We ran HSE06 on CaBePH (space group P3m1) and found that its calculated band gap is 1.8 eV. When MgNi₂₈In₈Ga₃N₈ (space group Pm) is calculated with revTPSS, the ρ_calc is 8.78 g/cm3 and the D(EF) is 0.33 per eV per atom. We ran r2SCAN+U (on a learned potential's structures, which DFT didn't relax again where its forces were small, with any size correction from that potential's own relaxations) on delafossite CuAlO2 (space group R-3m) (ion: O, by: vacancy, directions: 1) and found that its migration energy for vacancy-mediated O diffusion along the most favorable pathway is 1.22 eV. When Na₃TlLa₃YSe₈ (space group R-3m) is calculated with r2SCAN, the average volume per atom is 29 Å³ per atom.